[r²SCAN] CaCu2Al2(100) surface in #129, 4.1 Å film: specific surface energy = 1.15 J/m²
[HSEsol] YScAgCu(110) surface in #99, 9.5 Å film (remark: doubtful: it includes the strain energy of another functional's geometry): specific surface energy = 1.23 J/m²
[HISS] Y3Rh2NiIn3 in P-62m, (10-10) surface, 19.3 Å film (remark: doubtful: it includes the strain energy of another functional's geometry): specific surface energy = 1.43 J/m²
[MACE-MPA-0 (machine-learned potential)] V5W2Cr(100) surface in #139, 4.2 Å film: specific surface energy = 2.54 J/m²
[PET-OMAD-S (machine-learned potential)] AgCu4 in P4/nmm, (100) surface, 10.8 Å film: specific surface energy = 1.69 J/m²
[PET-OMAD-S (machine-learned potential)] AuPb3(110) surface in #121, 8.5 Å film: specific surface energy = 0.44 J/m²
[HSE12] Mg4IrPtIn2(11-20) surface in #187, 11.5 Å film (remark: doubtful: it includes the strain energy of another functional's geometry): specific surface energy = 1.14 J/m²
[PET-OMat-S (machine-learned potential)] Au2Ga2Sb(0001) surface in #194, 6.4 Å film: specific surface energy = 0.42 J/m²
[r2SCAN+SOC] Rh2Pt in Pnma, (100) surface, 5.4 Å film (remark: doubtful: it includes the strain energy of another functional's geometry): specific surface energy = 2.55 J/m²
[r²SCAN] Heusler GdAu2In(110) surface, 7.3 Å film (remark: doubtful: it includes the strain energy of another functional's geometry): specific surface energy = 0.95 J/m²
[LDA] Ba2Mg2ScBi4(001) surface in #12, 21.6 Å film (remark: doubtful: it includes the strain energy of another functional's geometry): specific surface energy = 0.55 J/m²
[HSE06] W2IrPt(110) surface in #123, 9.6 Å film (remark: doubtful: it includes the strain energy of another functional's geometry): specific surface energy = 3.47 J/m²
[r²SCAN] HfZr2MoC4(11-20) surface in #160, 4.8 Å film: specific surface energy = 3.34 J/m²
[WC] Ag2Al(100) surface in #129, 7.1 Å film (remark: doubtful: it includes the strain energy of another functional's geometry): specific surface energy = 1.11 J/m²
[LDA] In2Ga3As3Sb2 in Imm2, (100) surface, 8.5 Å film (remark: doubtful: it includes the strain energy of another functional's geometry): specific surface energy = 0.59 J/m²
[r²SCAN] Ti2Co2NiSi4(11-20) surface in #164, 7.6 Å film: specific surface energy = 1.93 J/m²
[PET-OMAD-S (machine-learned potential)] Mg4Pt3(0001) surface in #166, 14.1 Å film: specific surface energy = 0.93 J/m²
[PET-OMat-S (machine-learned potential)] Ca2GaAl2(010) surface in #12, 4.5 Å film: specific surface energy = 0.76 J/m²
[GAM] Ni3N in P6322, (11-20) surface, 9.1 Å film (remark: doubtful: it includes the strain energy of another functional's geometry): specific surface energy = 1.58 J/m²
[optB88-vdW] Ag8Al(001) surface in #139, 8.1 Å film (remark: doubtful: it includes the strain energy of another functional's geometry): specific surface energy = 1.21 J/m²
[PBEsol] ordered Sn0.8Ge0.2Te(100) surface in #79, 14.7 Å film: specific surface energy = 0.32 J/m²
[HSE06] NiCu2Zn3(10-10) surface in #164, 10.6 Å film (remark: doubtful: it includes the strain energy of another functional's geometry): specific surface energy = 1.51 J/m²
[PBEsol] LaCu2InGe in P4/nmm, (100) surface, 4.3 Å film: specific surface energy = 1.28 J/m²
[PET-MAD-S 1.6 (machine-learned potential)] Sc6In2N in Fm-3m, (111) surface, 5.1 Å film: specific surface energy = 1.30 J/m²
[r²SCAN] half-Heusler lithium magnesium nitride(110) surface, 5.3 Å film: specific surface energy = 1.55 J/m²
[HSE06] orthorhombic bismuth trifluoride(100) surface, 9.8 Å film: specific surface energy = 0.40 J/m²
[PET-OMat-S (machine-learned potential)] BaCu2HfSe4 in I222, (001) surface, 4.2 Å film: specific surface energy = 0.17 J/m²
[PET-OMAD-S (machine-learned potential)] BaGeP2(110) surface in #122, 20.3 Å film: specific surface energy = 0.51 J/m²
[HISS] Pd4Cu5(110) surface in #139, 11.3 Å film (remark: doubtful: it includes the strain energy of another functional's geometry): specific surface energy = 1.36 J/m²
[PBEsol] AgCu2 in P-3m1, (11-20) surface, 5.4 Å film: specific surface energy = 1.45 J/m²
[PBEsol] BaAg2Bi2(100) surface in #129, 7.4 Å film: specific surface energy = 0.59 J/m²
[r²SCAN] Mg2MnPd3(10-10) surface in #164, 3.8 Å film (remark: not the ground state): specific surface energy = 1.47 J/m²